Computed values

| crystal | system | method | remark | reaction barrier measured from the adsorbed reactant [eV] |
|---|---|---|---|---|
| H transfer to the surface (SiH₂Cl₂* → SiHCl₂* + H*) on the Si-terminated TaSi₂(101̄2) slab with a preadsorbed Cl layer of 9.2 atoms nm⁻² | A = 1.53 nm² | optB88-vdW//rev-vdW-DF2 | the same calculation in rev-vdW-DF2 missed its lab check on clean surfaces' barriers; the surface itself rearranges; the layer rearranges into a lower form than its reference; it may split as it lands; the layer has a lower arrangement that the search missed; the barrier may be too high, as the path starts above the reactants' lowest state; counts from the reactant's rearranged layer; the top may be too high, as its layer is in a higher form than the reactant's; may include a further rebuilding of the surface; the layer is metastable | 2.52 |